Simulation summary

formula; symmetry; system; theory; remark; result
zinc-blende GaAs; F-43m; Os on Ga's site, charge 0, spin 1/2, about C3v symmetry, nucleus: As with 1 Os at 2.40 Å and 3 Ga at 2.46 Å, 2.4 Å from the atom with the most spin; HSE06; sensitive to the k-mesh; "eQV_zz/h at the ⁷⁵As nucleus -60.7 MHz; electric field gradient asymmetry parameter 0.00; spin density integrated over the atom's Voronoi cell 0.086 electrons; s contribution to the site's PAW-sphere spin magnetisation 0.006 electrons; integrated p spin density inside the atomic PAW sphere 0.027 electrons; integrated d spin density inside the atomic PAW sphere 0.001 electrons"
GaN (gallium(III) nitride); -; As–Fe defect pair (As(N)–Fe(Ga)), charge +2, spin 5/2, about Cs symmetry, nucleus: As with 1 Fe at 2.32 Å and 3 Ga at 2.35 to 2.42 Å, part of the defect, 2.32 Å from the atom with the most spin; r2SCAN on HSE06 geometries; "a state with opposed spins is lower; not HSE06's ground state; not a gapped ground state in this method"; "eQV_zz/h at the ⁷⁵As nucleus -180 MHz; spin density integrated over the atom's Voronoi cell 0.144 electrons"